{"compound": "Mo Σ17(334) grain boundary", "method": "LDA (CP2K, on a learned potential's structure, mesh ang: 28, transmission mesh ang: 130)", "GB resistance-area product (RA) [fΩ m²]": 0.676}
{"compound": "Mo Σ13(510) GB with interstitial C at site 1 and substitutional C at the small-volume site", "method": "HSE06 (our DFT code, on a learned potential's structure, mesh ang: 24)", "segregation energy per point defect [eV]": -1.72, "grain boundary energy per unit area [J m⁻²]": 0.0100}
{"compound": "C- and S-decorated Σ5(310) CSL boundary in Cu (configuration 2, C in interstitial position 2, S on the compressed host site)", "method": "r2SCAN (VASP, on a learned potential's structure, cutoff ev: 450, mesh ang: 32)", "segregation energy per point defect [eV]": -0.6, "grain boundary energy per unit area [J m⁻²]": 0.35}
{"compound": "O2 on the oxygen-precovered (111) surface of platinum (1/4 monolayer O)", "method": "the mean of r2SCAN and BEEF-vdW", "remark": "a saddle wasn't confirmed", "Ea for O2 dissociation [eV]": 0.55, "dissociative adsorption energy of O2 [eV]": -0.81, "work function of the surface before the arrival of O2 [eV]": 5.94}
{"compound": "O/Ni(111) (100 L O2 at 250 K)", "method": "kinetic Monte Carlo on r2SCAN (VASP)", "oxygen coverage [ML]": 0.43}
{"compound": "B hop along Si(0)-Ge-O at a strain of -5.0% (Ge in place of Si(II), Si(001)/SiO2 interface, model A, entry #32, r(Si-Si) = 2.36 Å, θ(Si-O-Si) = 142°)", "method": "HSE06 (VASP, on relaxed structures, arrangements: 3)", "total-energy change for the migration step [eV]": -0.730}
{"compound": "O-covered Os(0001) under a strain of +0.5%", "method": "RPA (GPAW, free layers: 2, layers: 4)", "differential Ead of O (θ from 1/2 to 1 ML) [eV]": -1.56}
{"compound": "substitutional As on Si site 1 of plane 2, with 4 Si nearest neighbors, in sample 1 of an amorphous Ti0.50Si0.50 contact to Si", "method": "a tunnelling model on HSE06+SOC", "log10 of the specific contact resistance in Ω cm²": -9.34}